Calculated properties

Compound	Space group	Method	Result	lab value
beta-thorium(IV) chloride	-	r2SCAN meta-GGA	D_calc 4.48 g/cm^3; energy above the convex hull of competing phases 10 meV per atom; E_coh per atom 4.74 eV/atom	density = 4.59 g/cm³ (tetragonal, 298 K), cohesive energy = 4.75 eV per atom (heats of formation)
MnPtSi	Pnma, No. 62	r2SCAN meta-GGA	D_calc 10.63 g/cm^3; energy above the convex hull of competing phases -64 meV per atom; E_coh per atom 5.19 eV/atom; Fermi-level density of states 0.40 per eV per atom	-